Simulation summary

1. SmCo2P2 (space group I4/mmm): DFT-r2SCAN volume 14 A^3/atom
2. MoLaO₄ (space group P2₁/c): HSE06, on the structure from r²SCANh, of the electrons alone, at long wavelengths refractive index from the HSE06 hybrid functional 2.316, birefringence at the HSE06 level 0.325
3. Mg4ZnSe5 (space group Cmc21), temperature: 300: Boltzmann equation in r²SCAN orientationally averaged κ_lat at 300 K from r2SCAN 12.1 W/mK, lattice contribution to the thermal conductivity along the least conducting axis at 300 K, calculated by solving the BTE with the r²SCAN functional 10.33 W/mK, κph anisotropy ratio (max/min, 300 K, r2SCAN-BTE) 1.36, mean relative phonon linewidth at 300 K (BTE, r2SCAN) 0.82 %, wave-like tunneling fraction of the lattice thermal conductivity at 300 K from the Boltzmann transport equation with r2SCAN 1.83 %
4. CsCl-type RuSi (space group Pm-3m): DFT-r2SCAN λep⟨(ħω)²⟩ in r²SCAN, including any correction for spin–orbit coupling 104 meV², electron-phonon-coupling-weighted log-average phonon energy 19.2 meV
5. Y4Mg3Ir2 (space group P2/m), (100) surface: DFT-r2SCAN surface energy σ 0.8 J/m2
6. LaYIn6 (space group P4/mmm), (112) surface: DFT-r2SCAN surface energy σ 0.7 J/m2
7. MoYN₂(101) (space group Pnma): DFT-r2SCAN surface energy σ 2.0 J/m2
8. Zn₅Rh₈B₄(110) (space group Cmmm): DFT-r2SCAN surface energy σ 1.9 J/m2
9. AlB₂ (space group P6/mmm): isotropic Eliashberg theory in r²SCAN isotropic Migdal–Eliashberg critical temperature 2.7 K
10. AuZn₂F₅ (space group Cmcm): r²SCAN0 computed bandgap 2.9 eV
11. Sr2TmNbO6 (space group Imm2), gap: HSE06, wavelength: 193, thickness: 500: an independent-particle absorption spectrum (r²SCAN, shifted to HSE06's gap) (remark: 4f levels left out) computed blueshift of the optical absorption onset from the electronic band gap 0.36 eV, optical constant n at 193 nm 2.29, optical birefringence at 193 nm 0.023
12. Sn₄Pd₁₅Hf (space group P4/mmm): r²SCAN+rVV10 ΔHf -0.6 eV/atom
13. stannite Cu2ZnSiTe4 (space group I-42m): r²SCANh ΔHf -0.3 eV/atom
14. Hg3ZnSe4 (space group I-42m): DFT-HSE06 computed bandgap 0.4 eV
15. Tm2Hg (space group Pnma): r²SCAN+rVV10 ΔHf -0.5 eV/atom
16. MnCs₃Br₅(100) (space group I4/mcm): DFT-r2SCAN surface energy σ 0.1 J/m2